Simulation summary

| crystal | system | functional | remark | chemical shift ΔE_b of the carbon 1s binding energy relative to carbon bonded to 2 hydrogen atoms and to carbon in C2H4 vapour [eV] |
|---|---|---|---|---|
| a-SiO2 (4.1 OH/nm²) | C atom (in C2H4; bonded to 2 H and C, and to Si of the surface) of reacted C2H4 (inserted into a surface Si-O bond), surface concentration Γ = 0.69 nm⁻² | PBEsol ΔSCF on r2SCAN+rVV10 geometries | not checked against measurements; one small patch, and a learned potential made the glass; the surface is metastable, as it has a lower form; other products may be lower | -0.47 |